DFT results

At the ωB97X-D3(BJ) level, the product complex of the gas-phase protolysis TiH3I + H2 → TiH4 + HI (singlet) shows a distance between the Ti and I atoms whose bond is broken in the reaction of 2.77 Å, a MBO(Ti–I) for the bond broken during the reaction of 0.51, a length of the H-H bond cleaved in the reaction of 3.62 Å, a MBO(H–H), bond broken by the reaction of 0.00, a Ti-H internuclear distance for the bond formed in going from reactants to products of 1.71 Å and a Mayer bond order for the titanium–hydrogen bond established in the course of the reaction of 0.96.